Crystal & Symmetry & Functional & Formation energy per atom [eV/atom] \\
\hline
orthorhombic Mo$_4$TiN$_3$ & Cmcm & r2SCAN meta-GGA & -0.7 \\
orthorhombic Be$_3$MgO$_4$ & Pmn2$_1$ & r2SCAN meta-GGA & -2.9 \\
rhombohedral Sc$_4$Ca$_6$Li$_2$O$_{11}$ & R3m & r2SCAN meta-GGA & -3.0 \\
Cu3NiO6 & Cmmm & r2SCAN meta-GGA & -0.6 \\
monoclinic Au$_2$Pd$_4$Ag$_4$Po$_4$Te$_7$ & C2/m & r²SCAN+rVV10 & -0.1 \\
orthorhombic Ni$_7$O$_8$ & Cmmm & r²SCAN+U & -1.1 \\
tetragonal CuCoZr$_2$Ge$_2$ & I-42d & r2SCAN meta-GGA & -0.6 \\
tetragonal GaLaN$_2$ & P4/nmm & r2SCAN meta-GGA & -1.0 \\